First-principles data

## Ca2BaO3 (P-3m1, no. 164)
r2SCAN results
κ_lat along the a axis at 300 K from the phonon Boltzmann equation in r2SCAN: 4.32 W m⁻¹ K⁻¹
b-axis lattice thermal conductivity at 300 K from the Boltzmann transport equation with r2SCAN: 4.32 W m⁻¹ K⁻¹
c-axis phonon thermal conductivity κph at T = 300 K (Boltzmann transport equation, r²SCAN meta-GGA): 3.28 W m⁻¹ K⁻¹
Λ at κ_cum/κL = 0.5 (r2SCAN phonon BTE, 300 K): 9.5 nm
κL (avg., isotopically pure, 300 K, r2SCAN-BTE): 3.99 W m⁻¹ K⁻¹
fractional four-phonon contribution to the inverse lifetime of heat-carrying phonons at 300 K from Boltzmann transport theory at the r2SCAN level: 9.8 %

## cubic boron monoarsenide (F-43m, no. 216)
r²SCAN with the gap of HSE06, with independent particles results
highest principal refractive index n_max (1550 nm): 2.92

## Hg2As3P (Pc), (011) surface
r2SCAN results
γ_surf: 0.3 J m-2

## Ag2Zn2ThSiO12As2 (C2/c, no. 15)
HSE06 results
calculated E_gap: 3.1 eV